According to vdW-DF-cx, hexagonal LaPtAs (space group P63/mmc) has a DOS near EF (about ±0.4 eV) of 0.351 states/eV per atom.

According to GGA-PBEsol, monoclinic In5Te6 (space group C2/m) has a DOS near EF (about ±0.4 eV) of 0.267 states/eV per atom.

At the r²SCAN level, Sb replacing Si in tetragonal Fe5Ga2Si (space group I4/mmm) (sublattice concentration 1/4) (remark: doubtful: it relaxed to a cell whose proportions differ from the given one's by over 8%) shows a DOS near EF (about ±0.4 eV) of 0.669 states/eV per atom, a spin polarization P close to the Fermi level of -49.89 %, a net magnetic moment of the simulation cell (spin only) of 47.25 Bohr magnetons and a largest local magnetic moment (spin contribution) of 2.825 Bohr magnetons.

At the HSE level, Pt replacing Ni (next to 6 Au and 6 Ni) in trigonal Ni7Au2 (space group P-31m) (sublattice concentration 1/21) shows a DOS near EF (about ±0.4 eV) of 0.309 states/eV per atom, a spin polarization P close to the Fermi level of -39.24 % and a largest local magnetic moment (spin contribution) of 1.054 Bohr magnetons.

At the r2SCAN+rVV10 level, As replacing S in rhombohedral V2CS2 (space group R-3m) (sublattice concentration 1/14) shows a DOS near EF (about ±0.4 eV) of 0.353 states/eV per atom.

According to r2SCAN+SOC, a neutral Rh vacancy in RhPt2B (space group Pmmn) (32-atom cell) has a DOS near EF (about ±0.4 eV) of 0.628 states/eV per atom.

According to GGA-PBEsol, trigonal Ba3Au2Zn2P4 (space group P-3m1) has a DOS near EF (about ±0.4 eV) of 0.204 states/eV per atom.

At the OFR2 level, monoclinic CrWN2 (space group Cm) shows a DOS near EF (about ±0.4 eV) of 0.405 states/eV per atom and a largest local magnetic moment (spin contribution) of 2.541 Bohr magnetons.

At the DFT-LDA level, the neutral Sn vacancy (site 2 of 3) in trigonal ordered Sn0.25Si0.75 (space group P3m1) (36 atoms/cell) shows a DOS near EF (about ±0.4 eV) of 0.188 states/eV per atom.

According to r²SCAN, the neutral Zn vacancy in tetragonal Co4ZnGa3 (space group P4/mmm) (32 atoms/cell) (remark: doubtful: the average over energy may be far from the value at the Fermi level itself, and can even change the other way) has a DOS near EF (about ±0.4 eV) of 0.562 states/eV per atom.

At the optB88-vdW level, the neutral B vacancy in tetragonal LaRh2PtB (space group P4/mmm) (30 atoms/cell) shows a DOS near EF (about ±0.4 eV) of 0.549 states/eV per atom.

At the mBEEF level, F replacing N (site 1 of 2) in orthorhombic Ti4CN3 (space group Cmmm) (F doping level: 16.7%) shows a DOS near EF (about ±0.4 eV) of 0.319 states/eV per atom.

According to r2SCAN+SOC, tetragonal Au2AgZn (space group P4/mmm) has a DOS near EF (about ±0.4 eV) of 0.256 states/eV per atom.

According to rev-vdW-DF2, monoclinic TiSn3S7Se (space group Pm) has a DOS near EF (about ±0.4 eV) of 0.144 states/eV per atom.

According to TM, a neutral Cu vacancy (8-fold site) in MnCu3Al4 (space group P4/mmm) (32-atom cell) has a DOS near EF (about ±0.4 eV) of 0.324 states/eV per atom, a spin polarization P close to the Fermi level of -12.84 %, a net magnetic moment of the simulation cell (spin only) of 10.81 Bohr magnetons and a largest local magnetic moment (spin contribution) of 2.678 Bohr magnetons.

At the r²SCAN level, Er replacing Sn in hexagonal Ti2Sn (space group P63/mmc) (Er doping level: 16.7%) (remark: doubtful: the cells may be in different spin or electronic states, so their differences needn't come from the stated change) shows a DOS near EF (about ±0.4 eV) of 0.854 states/eV per atom.

At the HSE level, the neutral Ca vacancy in monoclinic CaPt3P (space group Pm) (30 atoms/cell) shows a DOS near EF (about ±0.4 eV) of 0.332 states/eV per atom.

At the rVV10 level, Sb replacing Se (site 1 of 4) in triclinic Ti2NbMoSe8 (space group P1) (sublattice concentration 1/32) shows a DOS near EF (about ±0.4 eV) of 0.572 states/eV per atom.

According to GGA-PBEsol, Ag replacing In in tetragonal Mg2Pd9In (space group P4/mmm) (sublattice concentration 1/4) has a DOS near EF (about ±0.4 eV) of 0.842 states/eV per atom.

At the GGA-PBEsol level, monoclinic SbTe5 (space group P2/m) shows a DOS near EF (about ±0.4 eV) of 0.477 states/eV per atom.

At the r2SCAN+D3(BJ)-ATM level, a neutral N self-interstitial in monoclinic Sr6N2OF3 (space group C2/m) (36 atoms/cell) shows a DOS near EF (about ±0.4 eV) of 0.001 states/eV per atom.

According to GGA-PBEsol, a neutral Mn-on-Ni antisite defect in monoclinic MnFe4CoNi2 (space group P2/m) (32 atoms/cell) (remark: doubtful) has a DOS near EF (about ±0.4 eV) of 1.160 states/eV per atom, a spin polarization P close to the Fermi level of -2.16 %, a net magnetic moment of the simulation cell (spin only) of 30.41 Bohr magnetons and a largest local magnetic moment (spin contribution) of 2.271 Bohr magnetons.

According to rev-vdW-DF2, a neutral Ta vacancy (15-fold site) in Ta4V3 (space group P6/mmm) (28-atom cell) has a DOS near EF (about ±0.4 eV) of 1.151 states/eV per atom.

At the r²SCAN level, Sc replacing Ni in L12 Ni3Ge (sublattice concentration 1/24) shows a DOS near EF (about ±0.4 eV) of 0.572 states/eV per atom.